{"compound": "K2HgSnSe4", "space_group": "No. 121", "method": "r²SCAN+rVV10", "density [g/cm³]": 5.28, "energy relative to the most stable decomposition products [meV atom⁻¹]": -26, "cohesive energy [eV per atom]": 2.99, "observed": "K2HgSnSe4 (tetragonal): density 5.237 g/cm³ (X-ray density)"}
{"compound": "LaOs3B2", "space_group": "P6/mmm", "method": "DFT (r2SCAN)", "density [g/cm³]": 14.64, "energy relative to the most stable decomposition products [meV atom⁻¹]": 142, "cohesive energy [eV per atom]": 7.07, "electronic DOS g(EF) [per eV per atom]": 0.56}
{"compound": "Na3AlF6", "space_group": "No. 162", "system": "nonmagnetic calculation", "method": "r²SCAN+rVV10", "density [g/cm³]": 2.33, "cohesive energy [eV per atom]": 4.61, "observed": "Na3AlF6 (cryolite, P21/c): density 2900 kg/m³ (298 K)"}
{"compound": "Ti6C3O4", "space_group": "C2/m", "method": "r²SCAN+rVV10", "density [g/cm³]": 4.84, "energy relative to the most stable decomposition products [meV atom⁻¹]": -20, "cohesive energy [eV per atom]": 7.14, "electronic DOS g(EF) [per eV per atom]": 0.33}
{"compound": "Rb2KInF6", "space_group": "I4/m", "method": "DFT (r2SCAN)", "density [g/cm³]": 3.90, "energy relative to the most stable decomposition products [meV atom⁻¹]": -12, "cohesive energy [eV per atom]": 4.00}
{"compound": "Rb2LuInF6", "space_group": "No. 148", "method": "r²SCAN+rVV10", "density [g/cm³]": 4.87, "energy relative to the most stable decomposition products [meV atom⁻¹]": 105, "cohesive energy [eV per atom]": 4.71}
{"compound": "Ra2SrBr6", "space_group": "No. 189", "method": "r²SCAN+rVV10", "density [g/cm³]": 5.64, "energy relative to the most stable decomposition products [meV atom⁻¹]": -4, "cohesive energy [eV per atom]": 4.06}
{"compound": "BaSi2O4(OH)2·2H2O", "space_group": "P21/c", "method": "DFT (r2SCAN)", "density [g/cm³]": 3.11, "energy relative to the most stable decomposition products [meV atom⁻¹]": -5, "cohesive energy [eV per atom]": 4.88, "observed": "density 3.1 g/cm³ (krauskopfite, calculated from X-ray cell)"}
{"compound": "Mg3Al6Pb2C5", "space_group": "P-3m1", "system": "no spin", "method": "r²SCAN+rVV10", "density [g/cm³]": 5.10, "cohesive energy [eV per atom]": 4.70, "electronic DOS g(EF) [per eV per atom]": 0.088}
{"compound": "HfAg", "space_group": "P4/nmm", "method": "DFT-PBEsol", "density [g/cm³]": 12.63, "electronic DOS g(EF) [per eV per atom]": 0.53}
{"compound": "CaMg4Sb2Te2", "space_group": "No. 164", "method": "optB86b-vdW", "density [g/cm³]": 4.26}
{"compound": "Ca2In5Si", "space_group": "P4/mmm", "method": "DFT (r2SCAN)", "density [g/cm³]": 5.79, "energy relative to the most stable decomposition products [meV atom⁻¹]": 157, "cohesive energy [eV per atom]": 2.89, "electronic DOS g(EF) [per eV per atom]": 0.51}
{"compound": "Sr3(BO3)2", "space_group": "No. 167", "method": "r²SCAN+rVV10", "density [g/cm³]": 4.33, "energy relative to the most stable decomposition products [meV atom⁻¹]": -87, "cohesive energy [eV per atom]": 6.38}
{"compound": "cubic antiperovskite Mg3SbN", "method": "DFT (r2SCAN)", "density [g/cm³]": 4.21}
{"compound": "Li2BeGeO4", "space_group": "No. 7", "method": "DFT (r2SCAN)", "density [g/cm³]": 3.55, "energy relative to the most stable decomposition products [meV atom⁻¹]": -26, "cohesive energy [eV per atom]": 5.14}
{"compound": "Ac2Cu", "space_group": "No. 166", "method": "DFT-PBE", "density [g/cm³]": 7.98, "energy relative to the most stable decomposition products [meV atom⁻¹]": 34, "cohesive energy [eV per atom]": 3.70, "electronic DOS g(EF) [per eV per atom]": 1.28}